When F trapped at a vacancy of Mo in Mo2C (Pbcn) (F next to 3 Mo and 1 C) is calculated with r²SCAN, the Bader charge on F is -0.74 e and the V_Bader(F) is 9.6 Å3.

We ran r2SCAN with semicore states on an O atom (bonded to 1 Ga and 2 Zn at 1.82 to 1.96 Å) (the lower in coupling of 2 such) in amorphous GaZnO_x (Ga/Zn = 1/2) (melt-quench model no. 5, without defects) (remark: such values missed their lab check; a learned potential made the glass) and found that its C_Q (e²qQ/h) of ¹⁷O is 4.82 MHz.

We ran harmonic transition-state theory on RPBE//rev-vdW-DF2 on the reaction Al(CH3CH(CH2)CH3)F2* → Al(CH3CH(CH2)CH3)F* + F* on Al-terminated Ni2Al3(10-11) and found that its log10 k_fwd (s⁻¹) at 200 °C is 6.2, its log10 k_fwd (s⁻¹) at 300 °C is 7.5, its log10 k_fwd (s⁻¹) at 400 °C is 8.3, its log10 of the backward rate constant in site⁻¹ s⁻¹ at 300 °C and unit coverages is 10.0 and its base-10 logarithm of the reactive sticking coefficient at 300 °C is 0.0.

When the reaction SiHF2* → SiHF* + F* on Ir(100) is calculated with harmonic transition-state theory on r2SCAN+rVV10//rev-vdW-DF2 (remark: the same calculation in rev-vdW-DF2 missed its lab check on barriers; only an estimate, as no saddle converged; further bonds break past the saddle), the log10 k_fwd (s⁻¹) at 200 °C is 6.8, the log10 k_fwd (s⁻¹) at 300 °C is 7.9, the log10 k_fwd (s⁻¹) at 400 °C is 8.7 and the log10 of the backward rate constant in site⁻¹ s⁻¹ at 300 °C and unit coverages is 13.1.

When one H2O molecule in Si₂N₂O in the amorphous state (at one cell's bottleneck, in a ring of 6 Si, 4 N and 2 O atoms, centred 1.89 Å from the nearest atom of the undisturbed glass, closest contact H to O 1.29 Å, at the transition state) is calculated with r2SCAN+rVV10 (remark: a learned potential made the glass; for the intact gas, which may also react with the glass), the ω_harm of the guest (7th highest mode, fixed host) is 620 cm^-1 and the ω_harm of the guest (8th highest mode, fixed host) is 490 cm^-1.

We ran CCSD(T)//ωB97X-D3(BJ) on the gas-phase dissociative electron attachment e⁻ + Nb(NtBu)Br → Nb(NtBu)⁻ + Br (remark: not checked against measurements; some of this molecule's thresholds have a large triples correction; spin-contaminated) and found that its thermodynamic threshold energy at 0 K is 3.07 eV.

When the reaction Hf(OiPr)3* + F* → Hf vacancy + HfF(OiPr)3(g) at a top Hf atom (originally bonded to 6 F) on HfF₄ (100) (cell area 1.52 nm²) is calculated with HSE06-D3(BJ)//r2SCAN+rVV10 (remark: not checked against measurements; a state may be metastable), the energy required for desorption of the etch product is 3.67 eV.

We ran ωB97X-D3(BJ) on the gas-phase reaction Ni(CH₂CHCH₂)₂ + CH₃SH → Ni(CH₂CHCH₂)(CH₃S) + CH₃CHCH₂ and found that its activation entropy ΔS‡ at 298 K and 1 bar for the singlet pathway from isolated reactants is -162.6 J/(mol K) and its vibrational zero-point component of Δ‡H on the singlet PES referenced to the separated reactants is -2.3 kJ mol⁻¹.

When a Si-for-O substitution in ordered Mg₀.₅Zn₀.₅O (No. 26) (ordered alloy, Wyckoff position 2a, neighbors: 2 Mg + 2 Zn, mean distance 1.98 Å) is calculated with DD-RSH-CAM (remark: an unsure finite-size correction; the host's gap may be too wide), the (+6/+5) level relative to the valence band maximum is 2.51 eV and the (+6/+5) level's depth below the conduction band minimum is 3.22 eV.

We ran r2SCAN-D4/SMD//B3LYP-D4 on Si-H oxidation of SiH(OH)₂-H by H₂O₂(aq) (3 further explicit waters, etchant at 1 mol/L, a second alternative to the lowest path found, multistep oxidation) (remark: this method missed its lab check) and found that its Δ‡G at 25 °C (greatest increase from the reactants or any preceding local minimum) is 63.9 kJ mol⁻¹.

When an Os-for-Ga substitution in wurtzite gallium nitride (No. 186) (charge +2, spin 1/2, about Cs symmetry, nucleus: N with 1 Os at 1.96 Å and 3 Ga at 2.01 to 2.03 Å, 1.96 Å from the atom with the most spin) is calculated with r2SCAN on HSE06 geometries, the e²Qq/h (¹⁴N) is 1.59 MHz and the site spin magnetisation (Voronoi-cell integration) is 0.059 electrons.

When the reaction Sn-O + NH3 → Sn-NH2 + H-O of one molecule with one Sn-O bond in amorphous ZnSnO3 (at one 1.96 Å bond picked for a low transition state, with the attacked Sn bonded to 5 O, and the leaving O to 1 Sn and 2 Zn at angles of 110° and 112° to the bond, in the product) is calculated with r2SCAN+rVV10 (remark: a learned potential made the glass; other bonds change too; the attacked bond doesn't fully break), the net Bader charge of the tin atom under attack is 2.47 e, the Bader charge of the leaving oxygen is -1.30 e, the Bader charge on the N atom of the molecule is -1.39 e and the partial charge (Bader) on the transferred H is 0.62 e.

When Nb diffusion by exchange with a vacancy in MoSi₂ (molybdenum disilicide) (No. 139) (occupying the Mo lattice site, associated with a missing Mo atom) is calculated with r²SCAN (remark: a structure wasn't relaxed in its final electronic state), the Q_B(Nb, TS) from Bader charge analysis is 0.77 e, the μ(Nb) at the transition state is 0 Bohr magnetons, the transition-state relaxation volume is 10.8 Å3, the d_min(Nb-Si) at the TS is 2.52 Å and the d_min(Nb-Mo) at the TS is 3.21 Å.

When the elementary step Si₃H₈* → SiH₃SiHSiH₃* + H* on the Si termination of TaSi₂(101̄2) at 15.7 nm⁻² F precoverage (A = 1.53 nm²) is calculated with RPBE//rev-vdW-DF2 (remark: the surface itself rearranges; the layer rearranges into a lower form than its reference; an adsorbed state may be short-lived; it may split as it lands; the layer has a lower arrangement that the search missed; counts from the reactant's rearranged layer; the top may be too high, as its layer is in a higher form than the reactant's; the search may have missed a lower arrangement of the layer; may include a further rebuilding of the surface; the reactant is unbound in this method, so this means little), the energy barrier for the surface reaction from the adsorbed initial state is 2.19 eV.

When an additional atom of lutetium in Al-Lu compound Al₃Lu (No. 221) (having replaced one Al by kick-out, that Al pushed off its site) is calculated with PBEsol + dilute-defect thermodynamics (remark: not checked against measurements), the low-T effective defect formation energy, E_f^eff, for the on-stoichiometry crystal is 3.90 eV.

When a W-for-Hf substitution in monoclinic hafnia (No. 14) (atoms exchanged with reservoirs of the pure elements) is calculated with HSE06 (remark: a hybrid suits this metal reservoir poorly; not checked against measurements), the formation energy in the -3 charge state with the Fermi level at the valence band maximum is 22.25 eV and the formation energy in the -4 charge state with the Fermi level at the valence band maximum is 27.91 eV.

We ran r2SCAN + T-matrix and Boltzmann transport on As on O's site in rutile SnO2 (P42/mnm) (charge +3, As relaxed off the site, like an interstitial beside a vacancy, no free-carrier scattering, 1e20 defects/cm³) (remark: this method missed its lab check on dopants that give free carriers; the defect's scattering is probably a little low) and found that its ⟨τ_ph-def⁻¹⟩ at 1.5 THz is 22 ns⁻¹, its ⟨τ_ph-def⁻¹⟩ at 2 THz is 160 ns⁻¹, its ⟨τ_ph-def⁻¹⟩ at 3 THz is 200 ns⁻¹, its ⟨τ_ph-def⁻¹⟩ at 4 THz is 160 ns⁻¹, its ⟨τ_ph-def⁻¹⟩ at 6 THz is 180 ns⁻¹ and its ⟨τ_ph-def⁻¹⟩ at 8 THz is 180 ns⁻¹.

We ran rev-vdW-DF2 on Co(CH3NC(CH3)NCH2)(Me-amd) adsorbed on Co/Si-terminated CoSi2(110) (Me-amd: N,N'-dimethylacetamidinate) and found that its d_max(C-N) within the adsorbate is 1.48 Å, its length of the Co–C bond in the adsorbed state is 2.01 Å and its adsorbate C–C bond length is 1.49 Å.

When S in place of one Si atom 5.0 Å below the Si/Ti-terminated TiSi(210) surface (axes b < c < a) is calculated with r2SCAN+rVV10 on rescaled rev-vdW-DF2 geometries (remark: the same calculation in rev-vdW-DF2 missed its lab check on pure metals), the substitution energy of S for Si (S referenced to gas-phase H₂S minus H₂, Si to solid Si) is 0.22 eV.

We ran DD-PBE0 on HSE06 geometries on B on Al's site next to C on N's site in wurtzite AlN (P63mc) (charge 0, spin 1/2, about C1 symmetry, nucleus: Al with 3 N at 1.87 to 1.90 Å and 1 C at 2.00 Å, 2.0 Å from the atom with the most spin) (remark: the isotropic part lacks core polarization) and found that its ²⁷Al Fermi contact coupling A_iso is -21.0 MHz and its b(²⁷Al) = (A_∥ − A_iso)/2 is 2.48 MHz.

When Ru2Al3 (I4/mmm) is calculated with r²SCAN, the bulk electronic density of states at E_F is 0.234 states/(eV atom).

When V_SiH_3 near the interface of amorphous SiO₂ on amorphous InGaZnO₄ (a-SiO₂ side of interface 1, d = 1.8 Å) is calculated with HSE06 (remark: one site in one model), the total spin magnetic moment (q = +2) is 1 Bohr magnetons and the largest local magnetic moment by Hirshfeld analysis, on O, charge state +2 is 0.54 Bohr magnetons.

We ran ωB97M-V/SMD//B3LYP-D4 on the oxidation of SiH₃-H at the Si-H bond by aqueous H₂O₂ in the presence of HCl (extra explicit H2O: 3, etchant: 1 M and preassociated, oxidation: single-step) (remark: this method missed its lab check; the change with temperature is unreliable) and found that its Δ‡G at 80 °C (greatest increase from the reactants or any preceding local minimum) is 155.8 kJ mol⁻¹ and its log10 of the pseudo-first-order Eyring rate constant per bond in s⁻¹ at 80 °C and 1 mol/L preassociated etchant is -10.2.

We ran HSE06 on a Cu-for-Cd substitution in zinc-blende cadmium telluride (most stable geometry for each charge state) (remark: not checked against measurements) and found that its Fermi level above E_V at which the stable charge state changes between 0 and -1, for a hydrostatic volume change of -1.5% is 0.212 eV, its Fermi level above E_V at which the stable charge state changes between 0 and -1, for a hydrostatic volume change of +1.5% is 0.223 eV, its charge transition level ε(0/-1) relative to the VBM at -2% biaxial strain in the (001) plane, most favorable defect orientation is 0.203 eV, its charge transition level ε(0/-1) relative to the VBM at +2% biaxial strain in the (001) plane, most favorable defect orientation is 0.208 eV, its ε(0/-1) − E_VBM for the lowest-energy orientation under [110] uniaxial stress at -1% strain is 0.205 eV and its ε(0/-1) − E_VBM for the lowest-energy orientation under [110] uniaxial stress at +1% strain is 0.215 eV.

We ran r2SCAN+rVV10 with HSE06 band edges on interstitial K in AlSb (F-43m) (in the growth that favours it most, with chemical potentials relative to the elements of -0.99 eV for K) (remark: a lower state may be missing; not checked against measurements) and found that its formation energy in the +1 charge state with the Fermi level at the valence band maximum is 1.45 eV and its defect formation enthalpy with the Fermi energy at midgap is 2.33 eV.

When the reaction cyclo[C(CH3)(NCH3)N(CH3)SiH]* → SiHC(CH3)(NCH3)2* on Ni/Si-terminated NiSi(010) (axes b < a < c) is calculated with RPBE//rev-vdW-DF2 (remark: not checked against measurements), the reaction energy with each species adsorbed separately is -0.19 eV.

We ran PBEsol on HSE06 geometries on Be on C's site next to O on C's site in C (Fd-3m) (charge -1, spin 1/2, about Cs symmetry, nucleus: C with 4 C at 1.53 to 1.55 Å, 2.33 Å from the atom with the most spin) and found that its isotropic HFCC for ¹³C is 33.9 MHz, its b(¹³C) (where A∥ = a + 2b) is 3.62 MHz and its site spin magnetisation (Voronoi-cell integration) is 0.033 electrons.

When a top Sc atom (originally bonded to 5 O) carrying 2 CF3COO (the surface has 2 H on its O atoms) on adsorbate-free Sc₂O₃(111) (bixbyite) (cell area 1.67 nm²) is calculated with r2SCAN+rVV10 (remark: a state may be metastable), the Sc Bader charge is 2.10 e, the sum of the Bader charges of the ligands is -1.65 e, the outward displacement Δz of the scandium atom is 0.14 Å, the shortest bond distance from the Sc atom to the surface is 1.92 Å and the remaining surface coordination of the Sc atom, ligands excluded is 4.

When the Langmuir–Hinshelwood step TaF₅* + Al* → TaF₄* + AlF* on Al-precovered (17.2 Al per nm²), Al-terminated Al₃Ta(110) (A = 1.4 nm²) is calculated with harmonic transition-state theory on rev-vdW-DF2 (remark: this method missed its lab check on clean surfaces' barriers; the barrier may be too low, as DFT didn't follow the whole path; a lower minimum lies just before the saddle; DFT didn't follow the whole path; may be too fast, as any rise to the separated fragments isn't counted), the log10 k_fwd (s⁻¹ per site, unit coverages) at 200 °C is 8.3, the log10 k_fwd (s⁻¹ per site, unit coverages) at 300 °C is 8.9 and the log10 k_fwd (s⁻¹ per site, unit coverages) at 400 °C is 9.4.

When Ti on W's site in free-standing monolayer 2H-WTe2 is calculated with r2SCAN+rVV10, the lowest-energy charge state for a mid-gap Fermi level is -1 e.

We ran HSE06 on oxygen vacancy near the Al₂SiO₅/GaN(0001) interface (interface 2: N-polar GaN (0001̄) vs. amorphous Al₂SiO₅, site 1.5 Å inside the Al₂SiO₅, bonded to 2 Al + 1 Si) (remark: one site in one model; a metastable level; this method missed its lab check) and found that its thermodynamic charge-state transition energy (+1/0) from the valence band top of GaN is 2.07 eV, its E_CBM(GaN) − ε(+1/0) is 1.14 eV, its (+1/0) charge transition level above the VBM of amorphous Al₂SiO₅ is 3.00 eV and its CTL (+1/0) depth below the a-Al₂SiO₅ CBM is 2.72 eV.

We ran r²SCAN on a dangling bond of Ge3≡Ge• type near the Ge(001)/GeO₂ interface (1.5 Å into the Ge from interface 2, total charge 0, reaction: Ge-H + H2O → Ge-OH + H2) (remark: one path at one site in one model; the products have a lower arrangement; not checked against measurements) and found that its E_a,rev is 1.51 eV and its reaction energy, ΔE is 0.35 eV.